Relaxed structures from a DFT study of interstitial H in amorphous In-Sn-Zn oxide (In:Sn:Zn = 1:1:1)

They can include metastable forms and reference structures, such as a clean host or a free molecule. Learned potentials proposed many of the starting structures, and made any amorphous part.

A periodic cell (HIn20O90Sn20Zn20, charge +1), relaxed in r2SCAN:
151
Lattice="12.3879 0 0 0 12.3879 0 0 0 12.3879" pbc="T T T"
Zn 4.986 0.147 0.135
O 3.38 5.556 0.086
In 10.753 6.872 0.139
O 2.932 12.325 0.131
O 12.091 0.405 0.182
Sn 1.478 1.384 0.165
O 0.043 3.197 0.314
O 2.669 3.015 0.358
Sn 1.49 4.763 0.4
In 7.458 1.952 0.45
O 4.567 10.275 0.455
O 7.451 12.298 0.582
O 5.426 7.438 0.81
O 11.814 8.723 0.907
O 9.67 1.8 1.004
O 0.344 6.305 1.104
O 9.995 10.911 1.11
Sn 7.413 7.403 1.275
O 10.306 4.543 1.677
Sn 1.256 8.288 1.699
O 1.877 10.23 1.669
Sn 10.858 0.247 1.762
O 4.632 4.257 1.937
O 9.515 7.361 1.88
Zn 4.215 6.273 1.998
O 7.441 5.584 2.136
Zn 5.095 9.235 2.084
In 8.098 11.045 2.12
O 1.72 1.236 2.2
Zn 11.928 3.558 2.295
O 7.14 9.107 2.326
O 4.464 0.979 2.421
O 7.14 2.465 2.447
O 1.402 4.226 2.514
Zn 10.722 8.941 2.514
In 3.053 11.796 2.52
O 2.437 6.986 2.802
In 3.231 2.818 2.883
O 11.32 1.969 3.064
Zn 6.265 4.308 3.149
Sn 9.211 5.729 3.201
O 11.927 11.66 3.167
O 9.391 0.124 3.282
In 9.131 2.224 3.281
In 0.548 5.963 3.431
O 12.375 8.097 3.376
O 4.15 10.2 3.513
O 6.708 11.711 3.496
Sn 6.068 1.226 3.711
O 5.023 7.103 3.731
O 9.65 9.877 3.767
In 0.574 0.98 4.033
O 8.785 4.028 4.118
O 10.967 5.719 4.176
O 5.021 2.96 4.252
O 8.127 7.07 4.421
Zn 8.129 8.99 4.35
O 2.187 11.986 4.527
O 2.129 2.275 4.736
Sn 10.545 11.421 4.747
Zn 5.561 10.771 4.822
O 7.723 1.732 4.944
In 3.237 6.951 4.949
Zn 2.823 10.153 5.048
O 5.048 0.402 5.232
O 6.357 5.028 5.241
O 3.251 4.88 5.38
Sn 6.287 7.097 5.396
In 0.062 8.386 5.483
O 2.066 8.533 5.499
O 6.642 9.281 5.544
O 11.618 0.599 5.623
O 0.79 5.866 5.553
O 11.997 10.357 5.683
Sn 3.21 0.75 5.927
In 8.03 3.595 6.054
Sn 4.854 3.92 6.099
O 11.897 3.482 6.215
In 1.603 3.805 6.205
Sn 11.213 5.409 6.269
Zn 8.275 0.616 6.428
O 9.336 11.423 6.382
H 5.885 0.285 6.515
O 4.566 7.433 6.472
O 3.763 11.101 6.488
O 9.292 5.095 6.646
O 11.005 7.483 6.595
O 3.649 2.497 6.946
Zn 11.052 1.914 6.986
In 0.306 11.654 7.136
O 6.596 0.043 7.177
O 6.334 3.13 7.224
O 1.703 0.816 7.272
O 9.157 2.186 7.372
O 6.952 7.234 7.364
Zn 6.912 9.31 7.53
O 4.693 5.036 8.035
Zn 8.279 5.991 7.964
O 1.676 10.446 8.15
O 1.587 3.743 8.331
O 11.6 5.652 8.286
Zn 5.114 7.091 8.336
O 11.328 0.321 8.354
Sn 3.601 10.782 8.449
O 11.283 9.673 8.522
In 9.716 11.127 8.53
Sn 11.111 7.638 8.662
O 5.574 10.336 8.667
O 4.078 0.329 8.882
In 2.601 1.896 8.931
O 8.28 9.639 8.856
Sn 6.157 0.141 9.117
Sn 5.825 3.779 9.159
O 7.755 4.489 9.211
O 9.29 7.016 9.198
In 2.872 5.01 9.29
O 8.235 0.137 9.427
In 8.688 2.364 9.433
Zn 0.64 9.676 9.524
O 6.572 2.044 9.744
O 0.457 7.767 9.655
O 3.618 6.866 9.808
Zn 12.041 4.772 9.864
O 3.932 3.309 10.095
O 6.195 7.838 10.126
O 3.473 9.939 10.31
In 11.675 0.655 10.402
O 10.607 2.488 10.405
Sn 8.312 8.309 10.399
O 1.263 1.407 10.522
O 10.217 11.519 10.693
O 1.298 5.218 10.813
Zn 1.912 7.266 10.759
In 5.575 9.758 10.934
O 5.918 11.831 10.939
O 5.786 4.884 11.101
Zn 7.801 5.134 11.089
O 10.292 8.414 11.098
O 0.746 10.63 11.188
O 10.751 5.18 11.311
Zn 4.932 6.758 11.342
Zn 8.207 11.552 11.303
O 8.399 3.381 11.664
O 7.618 9.655 11.726
O 8.212 6.807 11.904
In 11.189 10.143 11.896
Sn 2.573 10.326 12.091
Sn 10.362 3.44 12.26
Sn 4.495 3.776 12.253
O 2.267 8.285 12.332
O 5.452 2.066 12.354

A periodic cell (HIn20O90Sn20Zn20, charge +1), relaxed in HSE06:
151
Lattice="12.3879 0 0 0 12.3879 0 0 0 12.3879" pbc="T T T"
Zn 4.897 0.2 0.022
O 3.361 5.535 0.097
O 2.901 12.317 0.121
O 12.076 0.424 0.187
Sn 1.459 1.385 0.156
In 10.757 6.885 0.157
O 2.644 3.01 0.326
O 0.023 3.208 0.306
Sn 1.475 4.755 0.399
O 4.55 10.266 0.405
In 7.442 1.95 0.474
O 7.536 12.317 0.542
O 5.428 7.427 0.837
O 11.823 8.723 0.92
O 9.678 1.816 1.05
O 0.345 6.302 1.095
O 10.02 10.923 1.131
Sn 7.409 7.381 1.297
O 10.307 4.543 1.687
Sn 1.261 8.281 1.693
O 1.908 10.21 1.669
Sn 10.867 0.26 1.779
O 4.606 4.235 1.94
O 9.51 7.337 1.884
Zn 4.197 6.265 2.006
Zn 5.11 9.264 2.017
O 7.445 5.571 2.148
In 8.111 11.062 2.085
O 1.714 1.239 2.186
Zn 11.922 3.542 2.293
O 7.163 9.114 2.29
O 4.434 0.994 2.456
O 7.13 2.456 2.463
O 1.392 4.229 2.502
Zn 10.727 8.929 2.525
In 3.052 11.799 2.514
O 2.429 6.989 2.8
In 3.224 2.804 2.89
O 11.328 1.958 3.081
Zn 6.242 4.306 3.154
Sn 9.219 5.705 3.197
O 11.931 11.67 3.176
O 9.405 0.115 3.295
In 9.122 2.204 3.287
In 0.553 5.965 3.422
O 0.003 8.092 3.372
O 6.718 11.741 3.433
O 4.175 10.203 3.483
Sn 6.055 1.232 3.719
O 5.016 7.035 3.766
O 9.681 9.867 3.797
In 0.586 0.973 4.032
O 8.826 4.009 4.126
O 10.973 5.722 4.167
O 5.016 2.953 4.27
Zn 8.155 8.961 4.341
O 8.115 7.047 4.403
O 2.207 11.993 4.508
O 2.132 2.275 4.736
Zn 5.621 10.754 4.744
Sn 10.559 11.425 4.753
O 7.713 1.738 4.944
In 3.246 6.927 4.973
Zn 2.875 10.15 5.04
O 5.056 0.354 5.215
O 6.364 5.009 5.252
O 3.27 4.872 5.436
Sn 6.293 7.074 5.401
O 0.802 5.838 5.526
In 0.089 8.421 5.454
O 2.088 8.528 5.475
O 6.656 9.264 5.526
O 11.635 0.6 5.62
O 12.007 10.373 5.702
Sn 3.224 0.74 5.915
In 8.044 3.606 6.049
Sn 4.87 3.9 6.116
O 11.907 3.496 6.229
In 1.605 3.805 6.193
Sn 11.226 5.41 6.246
Zn 8.268 0.629 6.434
O 9.356 11.451 6.382
H 5.877 0.262 6.503
O 4.584 7.428 6.474
O 3.71 11.128 6.518
O 11.058 7.484 6.558
O 9.31 5.1 6.65
O 3.709 2.446 6.937
Zn 11.055 1.917 6.976
In 0.319 11.681 7.14
O 6.583 0.071 7.18
O 6.365 3.163 7.241
O 1.717 0.827 7.256
O 9.162 2.199 7.373
O 6.966 7.217 7.355
Zn 6.905 9.296 7.529
Zn 8.302 5.986 7.991
O 4.706 5.019 8.058
O 1.655 10.482 8.19
O 1.653 3.734 8.297
O 11.607 5.671 8.263
Zn 5.115 7.071 8.335
O 11.334 0.318 8.36
O 11.262 9.66 8.518
Sn 3.579 10.812 8.467
In 9.717 11.12 8.522
Sn 11.114 7.647 8.605
O 5.553 10.36 8.654
O 8.283 9.632 8.847
O 4.07 0.335 8.919
In 2.599 1.893 8.92
Sn 6.151 0.146 9.107
Sn 5.835 3.779 9.175
O 7.758 4.484 9.246
O 9.316 7.051 9.204
In 2.888 4.988 9.306
O 8.227 0.131 9.402
In 8.676 2.356 9.419
Zn 0.611 9.676 9.534
O 6.578 2.042 9.736
O 0.399 7.764 9.69
O 3.606 6.845 9.814
Zn 12.008 4.896 9.902
O 3.942 3.297 10.098
O 6.184 7.856 10.117
O 3.462 9.95 10.303
In 11.655 0.667 10.404
O 10.535 2.453 10.45
Sn 8.309 8.322 10.406
O 1.248 1.398 10.517
Zn 1.902 7.261 10.745
O 10.238 11.508 10.677
O 1.299 5.215 10.813
In 5.571 9.78 10.9
O 5.904 11.851 10.923
O 5.764 4.874 11.114
Zn 7.779 5.126 11.13
O 10.237 8.432 11.181
O 0.735 10.602 11.216
O 10.721 5.187 11.345
Zn 4.944 6.763 11.343
Zn 8.226 11.559 11.267
O 8.38 3.396 11.734
O 7.594 9.688 11.676
O 8.152 6.829 11.906
In 11.179 10.145 11.916
Sn 2.563 10.309 12.087
Sn 10.34 3.44 12.283
Sn 4.47 3.777 12.258
O 2.254 8.28 12.326
O 5.441 2.083 12.369

A periodic cell (HIn20O90Sn20Zn20, charge +1), relaxed in r2SCAN:
151
Lattice="12.3879 0 0 0 12.3879 0 0 0 12.3879" pbc="T T T"
Zn 5.123 12.386 0.048
O 3.397 5.548 0.091
In 10.737 6.906 0.143
O 12.071 0.436 0.174
Sn 1.48 1.388 0.161
O 2.956 12.344 0.157
O 2.643 3.03 0.336
O 0.035 3.22 0.32
Sn 1.489 4.783 0.392
O 4.611 10.318 0.377
In 7.438 1.974 0.453
O 7.31 12.298 0.506
O 5.42 7.459 0.835
O 11.798 8.761 0.921
O 9.639 1.8 0.992
O 0.34 6.328 1.099
O 9.941 10.972 1.074
Sn 7.413 7.402 1.288
O 10.305 4.53 1.709
Sn 1.253 8.304 1.693
O 1.883 10.247 1.665
Sn 10.843 0.269 1.762
O 4.632 4.229 1.936
O 9.518 7.361 1.909
Zn 4.216 6.257 2.001
Zn 5.098 9.265 2.001
O 7.438 5.574 2.137
In 8.06 11.075 2.064
O 1.686 1.258 2.194
Zn 11.946 3.551 2.307
O 7.14 9.123 2.315
O 4.406 1.048 2.547
O 7.137 2.462 2.459
O 1.405 4.244 2.516
Zn 10.725 8.926 2.546
In 3.052 11.843 2.491
O 2.435 6.994 2.788
In 3.219 2.852 2.935
O 11.302 1.971 3.066
Zn 6.253 4.324 3.173
Sn 9.209 5.721 3.214
O 11.902 11.661 3.158
O 9.363 0.131 3.274
In 9.119 2.227 3.302
In 0.54 5.977 3.432
O 12.381 8.105 3.38
O 4.153 10.207 3.447
O 6.676 11.744 3.437
O 5.032 6.998 3.737
Sn 6.056 1.253 3.751
O 9.641 9.883 3.76
In 0.565 0.967 4.029
O 8.772 4.028 4.141
O 10.965 5.723 4.191
O 5.048 2.995 4.299
Zn 8.107 8.977 4.29
O 8.114 7.06 4.414
O 2.191 11.99 4.503
Zn 5.563 10.758 4.746
Sn 10.518 11.425 4.744
O 2.112 2.266 4.75
In 3.229 6.917 4.936
O 7.713 1.727 4.984
Zn 2.83 10.15 4.988
O 5.1 0.392 5.3
O 6.387 5.012 5.327
O 3.245 4.843 5.366
Sn 6.281 7.082 5.41
In 0.08 8.403 5.489
O 2.082 8.533 5.466
O 6.631 9.289 5.488
O 11.601 0.603 5.618
O 0.796 5.87 5.555
O 11.977 10.367 5.679
Sn 3.219 0.733 5.924
In 8.018 3.608 6.083
O 11.89 3.489 6.23
In 1.597 3.799 6.213
Sn 4.852 3.927 6.153
Sn 11.218 5.419 6.283
O 4.551 7.38 6.444
O 3.732 11.103 6.449
O 9.315 11.437 6.387
Zn 8.221 0.61 6.473
H 5.877 0.078 6.553
O 11.026 7.495 6.6
O 9.3 5.1 6.673
Zn 11.035 1.919 6.978
O 3.647 2.478 6.953
In 0.295 11.662 7.132
O 6.576 12.185 7.238
O 1.709 0.804 7.277
O 6.328 3.081 7.295
O 6.962 7.289 7.348
O 9.14 2.201 7.376
Zn 6.95 9.355 7.458
Zn 8.272 6.053 7.944
O 4.674 5.05 8.021
O 1.655 10.422 8.118
O 1.596 3.748 8.337
O 11.603 5.666 8.306
O 11.323 0.339 8.353
Zn 5.062 7.425 8.352
Sn 3.594 10.711 8.393
O 5.251 9.602 8.514
O 11.251 9.7 8.53
In 9.693 11.161 8.533
Sn 11.128 7.658 8.662
O 4.133 0.289 8.809
In 2.615 1.895 8.92
O 8.167 9.754 8.916
Sn 6.185 0.395 9.102
Sn 5.83 3.886 9.183
O 7.773 4.56 9.222
O 9.284 7.098 9.166
In 2.877 5.038 9.279
O 8.253 0.289 9.394
In 8.733 2.475 9.445
Zn 0.619 9.726 9.531
O 0.462 7.813 9.656
O 3.621 6.897 9.825
O 6.588 2.179 9.863
Zn 12.025 4.752 9.879
O 3.937 3.322 10.095
O 6.256 7.733 10.218
O 3.426 10.031 10.319
In 11.664 0.68 10.399
O 10.659 2.562 10.399
Sn 8.312 8.335 10.415
O 1.277 1.394 10.515
O 10.175 11.551 10.682
O 5.962 11.71 10.713
O 1.295 5.243 10.807
Zn 1.907 7.289 10.756
In 5.535 9.662 10.826
O 5.799 4.864 11.149
Zn 7.811 5.171 11.117
O 10.289 8.448 11.101
O 0.712 10.67 11.197
Zn 8.15 11.538 11.233
O 10.742 5.207 11.329
Zn 4.908 6.716 11.379
O 8.409 3.401 11.667
O 7.584 9.658 11.741
O 8.272 6.82 11.941
In 11.159 10.181 11.902
Sn 2.553 10.366 12.089
Sn 10.365 3.465 12.285
Sn 4.487 3.723 12.258
O 2.267 8.316 12.326
O 5.416 1.984 12.369

A periodic cell (HIn20O90Sn20Zn20, charge +1), relaxed in HSE06:
151
Lattice="12.3879 0 0 0 12.3879 0 0 0 12.3879" pbc="T T T"
Zn 5.105 0.015 0.017
O 3.382 5.525 0.092
O 12.065 0.457 0.184
Sn 1.476 1.378 0.152
In 10.735 6.919 0.157
O 2.937 12.332 0.16
O 2.618 3.025 0.298
O 0.015 3.235 0.308
O 4.605 10.322 0.349
Sn 1.476 4.774 0.388
In 7.426 1.985 0.484
O 7.327 12.319 0.485
O 5.425 7.445 0.857
O 11.802 8.763 0.934
O 9.638 1.809 1.031
O 0.342 6.328 1.083
O 9.951 10.997 1.087
Sn 7.408 7.377 1.315
O 10.302 4.527 1.713
Sn 1.254 8.296 1.681
O 1.913 10.223 1.668
Sn 10.851 0.283 1.778
O 4.602 4.205 1.933
O 9.514 7.335 1.912
Zn 4.195 6.247 2
Zn 5.113 9.281 1.956
In 8.065 11.093 2.033
O 7.443 5.557 2.15
O 1.693 1.265 2.184
Zn 11.941 3.537 2.296
O 7.166 9.128 2.282
O 7.131 2.46 2.481
O 1.395 4.249 2.5
In 3.054 11.838 2.489
O 4.402 1.041 2.557
Zn 10.728 8.905 2.56
O 2.426 6.996 2.783
In 3.216 2.83 2.934
O 11.312 1.961 3.074
Zn 6.219 4.327 3.18
Sn 9.216 5.694 3.21
O 11.906 11.673 3.165
O 9.38 0.123 3.29
In 9.112 2.207 3.312
In 0.545 5.977 3.421
O 0.009 8.098 3.374
O 4.178 10.21 3.429
O 6.699 11.769 3.399
Sn 6.048 1.254 3.759
O 5.026 6.935 3.759
O 9.677 9.87 3.795
In 0.578 0.963 4.027
O 8.83 4.007 4.157
O 10.97 5.732 4.179
O 5.033 2.982 4.31
Zn 8.136 8.953 4.287
O 8.101 7.038 4.391
O 2.211 11.998 4.486
O 2.114 2.269 4.75
Zn 5.619 10.744 4.687
Sn 10.534 11.431 4.751
O 7.701 1.735 4.987
In 3.237 6.896 4.95
Zn 2.877 10.147 4.987
O 5.098 0.347 5.275
O 6.389 4.992 5.323
O 3.26 4.839 5.416
Sn 6.287 7.059 5.409
O 2.1 8.526 5.442
O 0.803 5.842 5.527
In 0.103 8.438 5.457
O 6.645 9.268 5.472
O 11.618 0.606 5.613
O 11.992 10.385 5.696
Sn 3.228 0.726 5.914
In 8.034 3.62 6.08
O 11.895 3.505 6.243
In 1.593 3.803 6.198
Sn 4.864 3.908 6.165
Sn 11.226 5.424 6.258
O 4.568 7.376 6.437
O 9.337 11.466 6.391
H 5.868 0.08 6.546
Zn 8.219 0.624 6.48
O 3.683 11.127 6.479
O 11.074 7.501 6.563
O 9.313 5.114 6.672
O 3.707 2.426 6.947
Zn 11.038 1.922 6.972
In 0.307 11.685 7.139
O 6.562 12.222 7.239
O 1.718 0.817 7.261
O 6.357 3.114 7.302
O 6.97 7.267 7.336
O 9.145 2.215 7.382
Zn 6.939 9.326 7.459
O 4.683 5.032 8.033
Zn 8.294 6.051 7.972
O 1.638 10.452 8.16
O 1.66 3.738 8.3
O 11.606 5.691 8.28
Zn 5.051 7.422 8.348
O 11.33 0.334 8.361
Sn 3.575 10.729 8.41
O 5.229 9.62 8.505
O 11.233 9.692 8.529
In 9.694 11.158 8.53
Sn 11.128 7.673 8.606
O 4.124 0.287 8.833
In 2.614 1.888 8.908
O 8.18 9.74 8.898
Sn 6.171 0.404 9.095
Sn 5.84 3.89 9.19
O 9.309 7.129 9.178
O 7.776 4.556 9.251
In 2.894 5.017 9.287
O 8.239 0.282 9.381
In 8.718 2.464 9.439
Zn 0.592 9.725 9.548
O 0.401 7.809 9.693
O 6.588 2.179 9.845
O 3.611 6.878 9.821
Zn 11.998 4.892 9.915
O 3.945 3.311 10.093
O 6.245 7.757 10.213
O 3.419 10.036 10.322
In 11.649 0.69 10.405
O 10.586 2.519 10.445
Sn 8.307 8.35 10.424
O 1.267 1.378 10.51
Zn 1.901 7.291 10.739
O 10.19 11.547 10.674
O 5.94 11.729 10.696
O 1.301 5.244 10.804
In 5.534 9.685 10.8
O 5.777 4.855 11.152
Zn 7.792 5.164 11.151
O 10.235 8.469 11.18
O 0.703 10.644 11.23
Zn 8.149 11.556 11.207
O 10.712 5.214 11.359
Zn 4.918 6.717 11.376
O 8.389 3.411 11.723
O 7.562 9.696 11.692
O 8.218 6.84 11.948
In 11.147 10.186 11.922
Sn 2.549 10.356 12.091
Sn 10.344 3.461 12.3
Sn 4.463 3.718 12.252
O 2.258 8.315 12.319
O 5.414 2.002 12.374

A periodic cell (HIn20O90Sn20Zn20, charge +1), relaxed in r2SCAN:
151
Lattice="12.3879 0 0 0 12.3879 0 0 0 12.3879" pbc="T T T"
O 3.404 5.551 0.091
In 10.736 6.889 0.141
O 12.08 0.44 0.17
Sn 1.485 1.394 0.156
O 2.961 12.351 0.155
O 2.653 3.035 0.334
O 0.044 3.224 0.312
In 7.452 1.959 0.421
Sn 1.496 4.79 0.382
O 4.623 10.335 0.379
O 7.306 12.287 0.495
O 5.417 7.479 0.867
O 11.798 8.758 0.925
O 9.65 1.805 0.972
O 0.341 6.331 1.099
O 9.944 10.968 1.079
Sn 7.426 7.452 1.252
O 10.301 4.545 1.694
Sn 1.257 8.31 1.687
O 1.9 10.248 1.672
Sn 10.847 0.273 1.753
O 4.649 4.251 1.927
O 9.521 7.377 1.901
Zn 4.245 6.269 2.013
Zn 5.126 9.353 2.038
O 7.419 5.635 2.143
In 8.058 11.104 2.079
O 1.686 1.27 2.189
Zn 11.944 3.549 2.285
O 7.144 9.144 2.326
O 7.142 2.446 2.427
O 4.413 1.087 2.501
O 1.405 4.253 2.504
Zn 10.718 8.94 2.545
In 3.07 11.872 2.486
O 2.445 6.985 2.77
In 3.223 2.865 2.92
O 11.293 1.987 3.068
Zn 6.3 4.301 3.142
Sn 9.188 5.745 3.212
O 11.912 11.678 3.152
O 9.371 0.142 3.264
In 9.114 2.238 3.295
In 0.492 5.971 3.398
O 0 8.103 3.38
O 4.17 10.265 3.471
O 6.678 11.74 3.478
Sn 6.044 1.26 3.731
O 9.64 9.889 3.769
O 5.007 7.007 3.852
In 0.572 0.994 4.027
O 8.668 4.046 4.101
O 10.94 5.696 4.192
O 5.068 3.048 4.274
Zn 8.065 9.046 4.298
O 8.14 7.109 4.429
O 2.188 12.022 4.504
O 2.122 2.295 4.739
Sn 10.535 11.432 4.738
In 3.15 6.876 4.886
Zn 2.771 10.183 4.92
Zn 5.521 10.891 4.918
O 7.706 1.718 4.967
O 5.071 0.463 5.268
O 3.252 4.882 5.448
O 6.387 5.048 5.389
Sn 6.338 7.098 5.424
O 0.801 5.887 5.518
In 0.088 8.398 5.495
O 2.104 8.542 5.454
O 6.573 9.28 5.51
O 11.619 0.611 5.614
O 12.015 10.372 5.655
Sn 3.249 0.736 5.94
In 8.021 3.572 6.091
Sn 4.865 3.917 6.149
O 11.889 3.489 6.239
In 1.602 3.779 6.234
Sn 11.219 5.418 6.289
Zn 8.03 0.486 6.406
O 3.762 11.039 6.413
O 9.336 11.442 6.365
O 4.425 7.513 6.535
H 4.31 8.475 6.514
O 11.035 7.488 6.601
O 9.295 5.085 6.655
Zn 10.982 1.906 6.955
O 3.606 2.524 6.953
In 0.3 11.672 7.123
O 1.735 0.797 7.277
O 6.313 3.043 7.28
O 6.69 11.807 7.323
O 9.096 2.147 7.358
O 6.881 7.24 7.367
Zn 6.897 9.723 7.46
Zn 8.255 6.045 7.917
O 4.699 5.073 8.024
O 1.667 10.438 8.109
O 11.332 0.341 8.347
O 11.595 5.661 8.309
O 1.576 3.759 8.366
Sn 3.601 10.739 8.394
Zn 5.195 7.39 8.509
O 5.188 9.522 8.495
O 11.246 9.701 8.515
In 9.69 11.182 8.521
Sn 11.125 7.657 8.672
O 4.157 0.301 8.758
In 2.627 1.897 8.927
Sn 6.247 0.33 9.004
O 8.175 9.763 8.953
O 9.268 7.093 9.138
Sn 5.829 3.852 9.172
O 7.765 4.544 9.204
In 2.89 5.049 9.275
In 8.739 2.461 9.431
O 8.316 0.304 9.464
Zn 0.614 9.741 9.513
O 0.501 7.821 9.591
O 6.579 2.129 9.807
Zn 12.049 4.699 9.851
O 3.637 6.895 9.852
O 3.938 3.325 10.087
O 6.264 7.734 10.277
O 3.442 10.065 10.326
In 11.666 0.679 10.394
O 10.687 2.578 10.377
Sn 8.333 8.334 10.41
O 1.285 1.39 10.511
Zn 1.9 7.299 10.744
O 10.208 11.532 10.685
O 5.98 11.696 10.666
O 1.299 5.256 10.803
In 5.541 9.666 10.851
O 5.803 4.862 11.143
Zn 7.808 5.168 11.095
O 10.327 8.422 11.07
O 0.721 10.658 11.195
Zn 8.162 11.525 11.227
O 10.765 5.205 11.311
Zn 4.884 6.709 11.43
O 8.415 3.395 11.639
O 7.606 9.623 11.78
O 8.297 6.807 11.931
In 11.168 10.169 11.903
Sn 2.556 10.373 12.091
O 5.43 1.991 12.338
Sn 10.37 3.47 12.264
Sn 4.498 3.726 12.256
O 2.269 8.319 12.32
Zn 5.128 0.011 12.375

A periodic cell (HIn20O90Sn20Zn20, charge +1), relaxed in HSE06:
151
Lattice="12.3879 0 0 0 12.3879 0 0 0 12.3879" pbc="T T T"
Sn 1.485 1.383 0.145
O 3.387 5.532 0.09
O 12.075 0.463 0.181
In 10.732 6.913 0.151
O 2.945 12.337 0.154
O 2.63 3.031 0.297
O 0.024 3.239 0.298
Sn 1.481 4.779 0.376
O 4.614 10.329 0.362
In 7.439 1.981 0.464
O 7.321 12.318 0.485
O 5.425 7.451 0.893
O 11.799 8.76 0.939
O 9.647 1.814 1.016
O 0.346 6.332 1.084
O 9.952 10.996 1.087
Sn 7.421 7.402 1.298
O 10.307 4.537 1.706
Sn 1.257 8.3 1.675
O 1.925 10.224 1.674
Sn 10.857 0.285 1.77
O 4.615 4.231 1.927
O 9.518 7.341 1.909
Zn 4.209 6.253 2.004
Zn 5.136 9.339 1.997
In 8.065 11.112 2.043
O 1.697 1.273 2.176
O 7.434 5.593 2.165
Zn 11.946 3.527 2.276
O 7.173 9.136 2.291
O 4.419 1.068 2.487
O 7.136 2.458 2.461
O 1.397 4.255 2.486
In 3.075 11.861 2.481
Zn 10.722 8.91 2.563
O 2.438 6.987 2.771
In 3.219 2.833 2.915
O 11.308 1.968 3.073
Zn 6.248 4.304 3.165
Sn 9.209 5.705 3.212
O 11.913 11.683 3.16
O 9.385 0.128 3.279
In 9.11 2.208 3.308
In 0.504 5.969 3.388
O 0.02 8.096 3.373
O 4.184 10.25 3.447
O 6.7 11.754 3.429
Sn 6.038 1.252 3.733
O 9.674 9.872 3.803
O 5.004 6.984 3.873
In 0.585 0.981 4.025
O 8.785 4.012 4.138
O 10.956 5.728 4.186
O 5.032 3.006 4.282
Zn 8.092 9.015 4.296
O 8.127 7.08 4.403
O 2.207 12.024 4.482
O 2.119 2.293 4.734
Sn 10.546 11.435 4.747
Zn 5.565 10.853 4.823
In 3.156 6.861 4.899
Zn 2.807 10.18 4.921
O 7.688 1.721 4.971
O 5.058 0.39 5.215
O 6.383 5.009 5.319
Sn 6.344 7.066 5.419
O 2.113 8.533 5.436
O 3.273 4.879 5.478
O 0.817 5.853 5.492
In 0.104 8.433 5.46
O 6.592 9.262 5.507
O 11.631 0.611 5.61
O 12.024 10.389 5.675
Sn 3.263 0.715 5.931
In 8.045 3.582 6.084
Sn 4.876 3.894 6.149
O 11.897 3.504 6.247
In 1.604 3.783 6.207
Sn 11.231 5.42 6.265
Zn 8.044 0.509 6.424
O 3.707 11.059 6.446
O 9.353 11.467 6.373
O 4.431 7.522 6.531
H 4.325 8.479 6.501
O 11.082 7.493 6.565
O 9.313 5.098 6.659
Zn 10.992 1.911 6.949
O 3.672 2.464 6.935
In 0.309 11.694 7.132
O 1.746 0.803 7.259
O 6.351 3.093 7.277
O 6.865 7.154 7.349
O 6.68 11.856 7.335
O 9.105 2.164 7.366
Zn 6.876 9.792 7.451
O 4.7 5.044 8.022
Zn 8.283 6.035 7.954
O 1.643 10.467 8.158
O 1.65 3.749 8.314
O 11.597 5.69 8.284
O 11.338 0.341 8.355
Sn 3.576 10.754 8.413
Zn 5.202 7.415 8.498
O 5.172 9.555 8.487
O 11.229 9.695 8.515
In 9.693 11.185 8.526
Sn 11.121 7.675 8.613
O 4.142 0.297 8.783
In 2.627 1.894 8.908
O 8.188 9.752 8.915
Sn 6.227 0.34 9.015
Sn 5.838 3.864 9.172
O 7.771 4.537 9.241
O 9.288 7.13 9.152
In 2.908 5.03 9.271
In 8.723 2.451 9.43
O 8.3 0.301 9.467
Zn 0.584 9.738 9.538
O 0.425 7.817 9.652
O 6.576 2.138 9.78
O 3.629 6.877 9.841
Zn 12.012 4.855 9.898
O 3.946 3.32 10.082
O 6.25 7.771 10.272
O 3.435 10.064 10.331
In 11.653 0.698 10.399
O 10.61 2.541 10.428
Sn 8.323 8.363 10.414
O 1.277 1.379 10.505
Zn 1.901 7.298 10.727
O 10.232 11.536 10.677
O 5.94 11.729 10.668
O 1.306 5.253 10.798
In 5.54 9.701 10.838
O 5.781 4.861 11.142
Zn 7.79 5.167 11.133
O 10.262 8.455 11.151
O 0.715 10.632 11.233
Zn 8.166 11.561 11.215
O 10.728 5.217 11.348
Zn 4.894 6.713 11.421
O 8.395 3.413 11.706
O 7.586 9.692 11.713
O 8.236 6.839 11.942
In 11.158 10.178 11.924
Sn 2.556 10.358 12.095
Sn 4.473 3.728 12.245
O 5.433 2.02 12.343
Sn 10.349 3.468 12.286
O 2.263 8.313 12.316
Zn 5.107 0.041 12.367
